{"formula": "In₅GaAs₂P₂Sb₂", "sg": "C2", "xc": "r2SCAN", "largest normal-mode wavenumber at the simulation cell's Brillouin-zone center [1/cm]": 313.3, "mixing energy relative to In₅GaP₄Sb₂ and In₅GaAs₄Sb₂ in the C222 structure [meV atom⁻¹]": 0.339}
{"formula": "zirconium aluminum silicide (ZrAl₂Si)", "sg": "Cmcm", "xc": "PET-MAD-S 1.6 (machine-learned potential)", "compression modulus [GPa]": 103}
{"formula": "Bi₂O₂Se", "sg": "I4/mmm", "case": "under biaxial strain of +3% in the (100) plane", "xc": "HISS", "remark": "without LO-TO splitting", "highest Γ-point phonon frequency [1/cm]": 438}
{"formula": "Ir₂CuZn intermetallic", "sg": "P4mm", "xc": "LDA", "remark": "doubtful: it relaxed to a cell whose proportions differ from the given one's by over 8%", "atomic volume [Å3/atom]": 12.8}
{"formula": "Ba₂Zn intermetallic", "sg": "Amm2", "xc": "HSE06", "density of states within about 0.2 eV of the Fermi energy [states/eV per atom]": 0.770, "mean Fermi velocity ⟨vF⟩ [10⁵ m/s]": 3.536}
{"formula": "TiMoNbIr", "sg": "F-43m", "case": "on the lattice of TiTaNbIr", "xc": "PBEsol", "density of states within about 0.2 eV of the Fermi energy [states/eV per atom]": 0.669, "mean Fermi velocity ⟨vF⟩ [10⁵ m/s]": 2.909, "unscreened plasma energy averaged over polarisation directions [eV]": 3.428, "orientation-averaged ρλ product [10⁻¹⁶ Ω m²]": 15.18}
{"formula": "In₃GaAsSb₃", "sg": "Pm", "xc": "PBEsol", "remark": "without LO-TO splitting", "highest Γ-point phonon frequency [1/cm]": 208}
{"formula": "Sn₂Pt₂S₇Te", "sg": "Cm", "case": "shear strain of +1.8% between the [001] and [010] directions", "xc": "HSE06", "computed minimum vertical band gap [eV]": 1.500, "strain energy [meV atom⁻¹]": 0.548, "τ_shear [GPa]": 0.421}
{"formula": "CuTl₂PS₂", "sg": "I-4m2", "xc": "r2SCAN", "remark": "without LO-TO splitting", "highest Γ-point phonon frequency [1/cm]": 281}
{"formula": "zirconium ruthenium iron germanide (ZrRuFeGe)", "sg": "F-43m", "xc": "HSE06", "remark": "doubtful", "average electron effective mass [m₀]": 1.24}
{"formula": "K2CaCdBi2", "sg": "P-4m2", "xc": "PBEsol", "computed bandgap [eV]": 0.19}
{"formula": "Ba2MgAl2As4", "sg": "C2/m", "xc": "PBEsol", "compression modulus [GPa]": 48}
{"formula": "Ag₂Ge₄Sb₅As", "sg": "Cm", "xc": "PBEsol", "computed bandgap [eV]": 0.00}
{"formula": "strontium aluminum oxide (SrAl₄O₇)", "sg": "C2/c", "case": "-1% uniaxial strain parallel to [010]", "xc": "PBEsol", "remark": "without LO-TO splitting", "highest Γ-point phonon frequency [1/cm]": 944}
{"formula": "Ga₂At₃", "sg": "I4₁/amd", "xc": "SCAN+rVV10", "atomic volume [Å3/atom]": 35.9}
{"formula": "tungsten titanium nitride (WTi₃N₄)", "sg": "Cmm2", "xc": "PET-OMat-S (machine-learned potential)", "atomic volume [Å3/atom]": 9.8}